Computed values

## Zn5MgS5Se (P3m1, no. 156)
HSE results
calculated VBM–CBM gap: 2.83 eV

## TiPd4 intermetallic (I4/m, no. 87)
AM05 results
near-Fermi-level density of states (DOS, window half-width ≈ 0.2 eV): 1.014 states/eV per atom

## SnZrSe2Te2 (P3m1, no. 156)
r²SCAN+rVV10 results
volume: 28.9 Å³ per atom

## Ba4N2HCl (R-3m, no. 166)
r²SCAN results
m_e*: 0.74 m₀

## Al3In4P6Sb (Cm, no. 8), sheared by +1.5% between the [001] and [010] axes
GGA-PBEsol results
energy relative to the unstrained structure: 0.725 meV atom⁻¹
shearing stress: 0.641 GPa

## YZr3Co6Al2 (R3m)
PET-OMat-S (machine-learned potential) results
transverse sound velocity v_t of the polycrystalline aggregate: 2.972 km/s
Debye temperature from elastic constants: 403.6 K

## Ca6STeSe4 (C2/m)
r²SCAN results
lowest optical-branch frequency at the BZ center (negative for an imaginary mode): 95.09 1/cm
mean high-frequency relative permittivity: 5.164
n_avg (long-wavelength limit, mean over directions): 2.272

## CdRbKFCl3 (Imm2, no. 44)
OFR2 results
directional harmonic mean hole mass ⟨1/m_h*⟩⁻¹: 1.039 m₀

## Cu2PtNiSr4P4 (Imm2, no. 44), under biaxial strain of -1% in the (001) plane
r²SCAN+SOC results
volume: 20.5 Å³ per atom

## D03 Mg3Y (Fm-3m)
PET-OMAD-S (machine-learned potential) results
isotropic aggregate V_P: 4.983 km/s
transverse sound velocity v_t of the polycrystalline aggregate: 2.877 km/s
Debye temperature from elastic constants: 330.6 K

## Co2SrGeP (I4mm, no. 107)
BLYP results
calculated VBM–CBM gap: 0.00 eV

## PdNa2ClBr3 (Amm2, no. 38)
r²SCAN+SOC results
volume: 27.1 Å³ per atom

## AgZn2InS4 (silver zinc indium sulfide) (I-42m, no. 121)
r²SCAN+rVV10 results
enthalpy of formation: -0.80 eV per atom

## WAlS4 (tungsten aluminum sulfide) (Cmmm, no. 65), sheared by +1.8% between the [100] and [001] axes
optB88-vdW results
remark: without LO-TO splitting
highest phonon wavenumber at q = 0 (without LO–TO splitting): 431 1/cm

## B4 magnesium selenide, uniaxially strained by +1.5% along [11-20]
HSE results
calculated smallest valence-to-conduction band gap at the same k-point: 3.614 eV
expt.: unstrained MgSe (zinc blende, F-43m): band gap = 4.05 eV (300 K)

## AlB2P2As (I-4m2, no. 119), under biaxial strain of -1% in the (001) plane
HSEsol results
calculated smallest valence-to-conduction band gap at the same k-point: 1.434 eV

## Ti6CuSn2 intermetallic (P-62m, no. 189)
HSE results
volume: 17.5 Å³ per atom

## WMoIrPt (Pmmm)
DFT-LDA results
volume: 14.5 Å³ per atom

## TiClI3 (P63mc), at 1.5 GPa
HSE06+D3 results
calculated VBM–CBM gap: 2.58 eV

## Sr2Y3ScO8 (strontium yttrium scandium oxide) (Pmn21, no. 31)
r²SCAN results
crystallographic density D_x: 5.204 g/cm^3
mean nearest-neighbour distance: 2.257 angstrom
a: 3.357 angstrom
cell parameter along the b axis: 9.905 angstrom
c-axis length: 11.80 angstrom
mean Y–neighbor distance (6 nearest neighbors): 2.282 angstrom

## GeS2 (Fdd2), +1.5% shear strain between [001] and [010]
r²SCAN results
mean nearest-neighbour distance: 2.226 angstrom
shortest S nearest-neighbour distance: 2.222 angstrom
maximum first-shell bond length around sulfur: 2.232 angstrom

## BaNi2P2 (barium nickel phosphide) (I4/mmm, no. 139), under biaxial strain of +3.6% in the (001) plane
r²SCAN results
lowest optical-branch frequency at the BZ center (negative for an imaginary mode): 28.07 1/cm

## ZnTe (P6422)
HSE results
a: 4.313 angstrom
c-axis length: 9.730 angstrom
crystallographic density D_x: 6.133 g/cm^3
mean nearest-neighbour distance: 2.698 angstrom
shortest Te nearest-neighbour distance: 2.698 angstrom
maximum first-shell bond length around tellurium: 2.698 angstrom
expt.: ZnTe (zincblende, F-43m): density = 5.72 g/cm³ (300 K)

## AlSnSe2 (aluminum tin selenide) (I4/mcm, no. 140)
MACE-MPA-0 (machine-learned potential) results
enthalpy of formation: -0.65 eV per atom

## GaAlIn2As2Sb2 (Pm, no. 6)
PET-OMat-S (machine-learned potential) results
Debye temperature from elastic constants: 242.4 K

## Ba3SSe2 (Immm)
DFT-LDA results
volume: 33.3 Å³ per atom

## ordered CdSe0.5Te0.5 (P-4m2, no. 115)
PBE0 results
calculated smallest valence-to-conduction band gap at the same k-point: 1.752 eV

## KRb3Sr4Bi4 intermetallic (I4mm, no. 107), under biaxial strain of +2.4% in the (001) plane
HSE results
a: 8.299 angstrom
c-axis length: 17.07 angstrom
crystallographic density D_x: 4.187 g/cm^3
mean nearest-neighbour distance: 3.478 angstrom
shortest Sr nearest-neighbour distance: 3.384 angstrom
maximum first-shell bond length around strontium: 3.408 angstrom

## Al2BaS2Se2 (Cccm, no. 66)
GGA-PBEsol results
static dielectric constant κ: 8.6

## Mg2PbSnTe4 (magnesium lead tin telluride) (Pmm2, no. 25)
GGA-PBEsol results
lowest optical-branch frequency at the BZ center (negative for an imaginary mode): 35.26 1/cm

## Sc2RuAgC (scandium ruthenium silver carbide) (P4/mmm, no. 123)
HISS results
near-Fermi-level density of states (DOS, window half-width ≈ 0.2 eV): 0.426 states/eV per atom

## Ga3AlRb4Si2Ge2 (Imm2, no. 44), uniaxially strained by +0.8% along [001]
r²SCAN results
maximum first-shell bond length around rubidium: 4.275 angstrom
mean lateral strain ε_lat: -0.126 %